First-principles data

Formula & System & Theory & Remark & Result \\
\hline
amorphous InGaZnO4 (cooled at 3 K/ps) & Zn atom (bonded to 5 O; to 4 O without the defect; 2.53 Å from the defect) at interstitial H (charge +1; as a hydroxyl; nearest metals Zn at 2.4 Å, Zn at 2.5 Å, In at 2.6 Å, In at 2.8 Å and Ga at 3.3 Å) & r²SCAN & such values missed their lab check; a learned potential made the glass; the sign means little, as η is near 1 & QCC C_Q for Zn-67 -5.0 MHz; quadrupole asymmetry parameter η 0.96 \\
amorphous In-Zn oxide (In:Zn = 1:3) & Zn atom (bonded to 5 O; 3.21 Å from the defect) at an O vacancy holding two H (charge 0; as two H on metals; the missing O was bonded to 1 In and 3 Zn; nearest metals Zn at 1.9 Å, Zn at 2.1 Å, Zn at 2.2 Å, In at 2.3 Å and Zn at 3.0 Å) & r²SCAN & such values missed their lab check; a learned potential made the glass & QCC C_Q for Zn-67 21.0 MHz; quadrupole asymmetry parameter η 0.56 \\
amorphous In-Ga-Zn oxide (In:Ga:Zn = 2:1:1) & Zn atom (bonded to 4 O at 1.86 to 2.11 Å), defect-free, quenched sample 3 & r2SCAN with semicore states & such values missed their lab check; a learned potential made the glass; the sign means little, as η is near 1 & QCC C_Q for Zn-67 -25.9 MHz \\
amorphous mixed oxide of indium, gallium and zinc in the atomic proportions 2:1:2 & Zn atom (bonded to 4 O at 1.96 to 2.10 Å), defect-free, quenched sample 2 & LAK on r2SCAN geometries & such values missed their lab check; a learned potential made the glass & QCC C_Q for Zn-67 30.7 MHz \\
amorphous mixed oxide of indium, gallium and zinc in the atomic proportions 2:1:3 & Zn atom (bonded to 4 O; to 5 O without the defect; 2.48 Å from the defect) at an O vacancy (charge +2; the missing O was bonded to 2 In and 2 Zn; nearest metals Zn at 2.5 Å, Zn at 2.5 Å, In at 2.5 Å, In at 3.0 Å and Zn at 3.1 Å) & LAK on r2SCAN geometries & such values missed their lab check; a learned potential made the glass & QCC C_Q for Zn-67 27.7 MHz \\
amorphous indium-zinc oxide (1:1 In:Zn) & Zn atom (bonded to 4 O; 3.44 Å from the defect) at interstitial H (charge -1; as a hydroxyl; nearest metals Zn at 2.2 Å, Zn at 2.4 Å, In at 2.6 Å, In at 2.6 Å and In at 2.7 Å) & HSE06 on r2SCAN geometries & such values missed their lab check; a learned potential made the glass; metals trap two of the electrons, and in HSE06 such forms are almost never as stable as charge +1; includes a lasting rearrangement of the glass & QCC C_Q for Zn-67 16.3 MHz \\
amorphous mixed oxide of indium, gallium and zinc in the atomic proportions 1:3:6 & Zn atom (bonded to 4 O; 3.90 Å from the defect) at an O vacancy holding one H (charge +1; as H on metal; the missing O was bonded to 2 Ga and 2 Zn; nearest metals Ga at 1.8 Å, Ga at 2.3 Å, Zn at 2.3 Å, Zn at 2.5 Å and Zn at 3.2 Å) & r²SCAN & such values missed their lab check; a learned potential made the glass & QCC C_Q for Zn-67 -33.5 MHz; quadrupole asymmetry parameter η 0.84 \\
amorphous indium-zinc oxide (1:2 In:Zn) & Zn atom (bonded to 5 O; 2.75 Å from the defect) at interstitial H (charge +1; as a hydroxyl; nearest metals Zn at 2.4 Å, Zn at 2.6 Å, Zn at 2.6 Å, In at 2.7 Å and Zn at 2.8 Å) & r²SCAN & such values missed their lab check; a learned potential made the glass & QCC C_Q for Zn-67 21.4 MHz; quadrupole asymmetry parameter η 0.37 \\
amorphous indium-zinc oxide (5:1 In:Zn) & Zn atom (bonded to 4 O; 2.86 Å from the defect) at an O vacancy holding two H (charge 0; as two H on metals; the missing O was bonded to 4 In and 1 Zn; nearest metals Zn at 1.7 Å, In at 2.4 Å, In at 2.6 Å, In at 2.7 Å and In at 2.7 Å) & LAK on r2SCAN geometries & such values missed their lab check; a learned potential made the glass & QCC C_Q for Zn-67 -21.4 MHz \\